First-principles data

Task: estimate the r2SCAN+rVV10 result for PdGeS3 (C2/m, no. 12) (temperature: 300 K).
Answer: median heat-carrier speed in the least thermally conductive direction 1.1 km s⁻¹ and median phonon lifetime (heat-carrying modes, minimum-κ direction) 26 ps

Task: estimate the r2SCAN meta-GGA result for SrGaAlS4 (P4/nbm, no. 125) (temperature: 600 K).
Answer: median heat-carrier speed in the least thermally conductive direction 1.7 km s⁻¹ and median phonon lifetime (heat-carrying modes, minimum-κ direction) 4.3 ps

Q: What does r2SCAN+rVV10 give for K2MgSn2S6 (C2/m, no. 12) (temperature: 300 K)?
A: The median heat-carrier speed in the least thermally conductive direction is 1.7 km s⁻¹ and the median phonon lifetime (heat-carrying modes, minimum-κ direction) is 9.5 ps.

Task: estimate the r2SCAN+rVV10 result for niobium oxytrifluoride (Cmcm, no. 63) (temperature: 300 K).
Answer: median heat-carrier speed in the least thermally conductive direction 1.6 km s⁻¹ and median phonon lifetime (heat-carrying modes, minimum-κ direction) 3.2 ps

Q: What does r2SCAN+rVV10 give for AgS2 (C2/m, no. 12) (temperature: 300 K)?
A: The median speed of the phonons responsible for heat conduction along the easiest heat-flow direction is 1.7 km s⁻¹ and the median relaxation time τ of the heat carriers in the direction of maximum thermal conductivity is 9.7 ps.

Task: estimate the r2SCAN meta-GGA result for YScO2Se (P21/m, no. 11) (temperature: 600 K).
Answer: median speed of the phonons responsible for heat conduction along the easiest heat-flow direction 2.1 km s⁻¹ and median relaxation time τ of the heat carriers in the direction of maximum thermal conductivity 2.6 ps

Q: What does r2SCAN+rVV10 give for ScInTe3 (Cmc21, no. 36) (temperature: 600 K)?
A: The median heat-carrier speed in the least thermally conductive direction is 1.1 km s⁻¹ and the median phonon lifetime (heat-carrying modes, minimum-κ direction) is 30 ps.

Task: estimate the r2SCAN+U result for BaCo3O6 (C2/m, no. 12) (temperature: 600 K).
Answer: median heat-carrier speed in the least thermally conductive direction 3.0 km s⁻¹ and median phonon lifetime (heat-carrying modes, minimum-κ direction) 9.1 ps

Task: estimate the r2SCAN+rVV10 result for BaAgAuGeS4 (C2, no. 5) (temperature: 300 K).
Answer: median speed of the phonons responsible for heat conduction along the easiest heat-flow direction 1.3 km s⁻¹ and median relaxation time τ of the heat carriers in the direction of maximum thermal conductivity 10 ps

Q: What does r2SCAN meta-GGA give for O3-NaScO2 (temperature: 600 K)?
A: The median heat-carrier speed in the least thermally conductive direction is 3.3 km s⁻¹ and the median phonon lifetime (heat-carrying modes, minimum-κ direction) is 2.8 ps.

Task: estimate the r2SCAN meta-GGA result for LiRhS2 (P-3m1, no. 164) (temperature: 300 K).
Answer: median speed of the phonons responsible for heat conduction along the easiest heat-flow direction 3.1 km s⁻¹ and median relaxation time τ of the heat carriers in the direction of maximum thermal conductivity 6.5 ps

Q: What does r2SCAN meta-GGA give for CuTaO3 (C2/m, no. 12) (temperature: 600 K)?
A: The median heat-carrier speed in the least thermally conductive direction is 1.1 km s⁻¹ and the median phonon lifetime (heat-carrying modes, minimum-κ direction) is 5.9 ps.

Task: estimate the r2SCAN+U+rVV10 result for molybdenum trichloride (P-31c, no. 163) (temperature: 600 K).
Answer: median speed of the phonons responsible for heat conduction along the easiest heat-flow direction 1.7 km s⁻¹ and median relaxation time τ of the heat carriers in the direction of maximum thermal conductivity 4.1 ps

Task: estimate the r2SCAN meta-GGA result for KNaV2O6 (C2/c, no. 15) (temperature: 300 K).
Answer: median heat-carrier speed in the least thermally conductive direction 1.9 km s⁻¹ and median phonon lifetime (heat-carrying modes, minimum-κ direction) 2.5 ps

Q: What does r2SCAN+U+rVV10 give for manganese tetrafluoride (P21/c, no. 14) (temperature: 300 K)?
A: The median heat-carrier speed in the least thermally conductive direction is 1.3 km s⁻¹ and the median phonon lifetime (heat-carrying modes, minimum-κ direction) is 6.4 ps.

Q: What does r2SCAN+U give for MnB2O4 (C2/c, no. 15) (temperature: 300 K)?
A: The median heat-carrier speed in the least thermally conductive direction is 2.6 km s⁻¹ and the median phonon lifetime (heat-carrying modes, minimum-κ direction) is 6.2 ps.